Computed values

When the Cd$_{Al}$ defect (site 5 of 5) in TiNiAl$_5$ [R3m] (1 out of 20) is calculated with mBEEF, the density of states within about 0.4 eV of the Fermi level is 0.503 states/eV per atom.
When a Zn$_5$STe$_4$(100) slab [Imm2] (6.3 Å thick layer) is calculated with HSE06, the mean distance to the nearest neighbour is 2.493 Å, the distance between the film's outermost nuclei is 4.734 Å and the shortest distance between two atoms is 2.282 Å.